crystal & space group & system & functional & result \\
\hline
CaZnO$_2$ & P3m1 & -1% biaxial strain parallel to (0001) & DFT-PBEsol & elastic strain energy 2.226 meV per atom; mean in-plane stress σ$_∥$ (positive = tensile) -2.894 GPa \\
MoHfP$_2$ & P$\bar{3}$m1 & uniaxially strained by +3.6% along [11$\bar{2}$0], zero transverse strain & PET-OMat-S (machine-learned potential) & elastic strain energy 13.50 meV per atom; uniaxial stress (tension positive) 7.246 GPa \\